First-principles data

formula, space group, method, average QTAIM atomic volume of Pd [Å3], average QTAIM atomic volume of Cu [Å3], average QTAIM atomic volume of Ag [Å3]
intermetallic Pd2Cu5Ag2, #12, r2SCAN, 16.2, 11.7, 15.4